{"formula": "AlB2GaN4", "sg": "P1", "case": "58% unlike-species pairs, P1 ordering", "xc": "PW91", "energy relative to the Cm order with 54% unlike pairs [meV/atom]": -49.97}